DFT (PBEsol) run on perovskite PbTiO3, (110) film at +2% biaxial strain, space group P1, pseudocubic axes a ≤ b (remark: not checked against measurements) finished: average Ti polar off-centering along a = 0.037 Å, mean Ti polar displacement ⟨ub⟩ = 0.305 Å, average polar shift of Ti in the c direction = 0.159 Å
DFT-LDA run on Ruddlesden-Popper Sr4Ti3O10 supercell (2 f.u.) in which Ca replaces 1 of the Sr atoms, zero-stress geometry, space group P1, axes taken from the ideal Ruddlesden-Popper cell, a ≤ b (remark: not checked against measurements; includes local shifts around the defects) finished: average Ti polar off-centering along a = 0.004 Å, mean Ti polar displacement ⟨ub⟩ = 0.019 Å, average polar shift of Ti in the c direction = 0.002 Å
r2SCAN+rVV10 run on rutile TiO2 with 2 Sc for Ti and 1 W for Ti in 16 formula units, lowest arrangement found, stress-free, space group Cm, the ideal rutile cell's axes a ≤ b (remark: not checked against measurements; the rutile cell can't hold a distortion that may lower it; functionals disagree on how polar it is; undoped rutile TiO2 comes out much too soft; includes local shifts around the defects) finished: average Ti polar off-centering along a = 0.015 Å, mean Ti polar displacement ⟨ub⟩ = 0.015 Å, average polar shift of Ti in the c direction = 0.028 Å
r2SCAN+rVV10 run on boron-doped TiO2 in the rutile phase (3 B replacing Ti, 1 B interstitial, 12-f.u. cell), lowest-energy config. found, stress = 0, SG P1, ideal rutile axes, a ≤ b (remark: not checked against measurements; the rutile cell is partly reconstructed; the rutile cell can't hold a distortion that may lower it; undoped rutile TiO2 comes out much too soft; includes local shifts around the defects) finished: average Ti polar off-centering along a = 0.016 Å, mean Ti polar displacement ⟨ub⟩ = 0.001 Å, average polar shift of Ti in the c direction = 0.030 Å